DFT results

We ran LAK with a full core hole on r2SCAN geometries on an O atom (neighbours In at 2.07 Å (which has 6 O), In at 2.12 Å (6 O), In at 2.21 Å (6 O)) in am-InGaZnO4 (defect-free, quenched sample 6, 1 eV broadening, energy scale calibrated to ZnO's measured peak) (remark: not checked against measurements; a learned potential made the glass) and found that its peak cross-section of the O K-edge absorption (1st of 2 peaks) is 1.07 Mb and its peak cross-section of the O K-edge absorption (2nd of 2 peaks) is 0.75 Mb.